Simulation summary

compound & symmetry & method & remark & result \\
\hline
face-centered cubic Al(100)/matlockite-type BaHCl(001) & - & r2SCAN+rVV10 & this method failed a lab check: work of separation & work of separation 0.288 J/m² \\
HfTi$_{3}$ & P6$_{3}$/mmc, #194 & DFT-r2SCAN & - & bulk modulus 114 GPa \\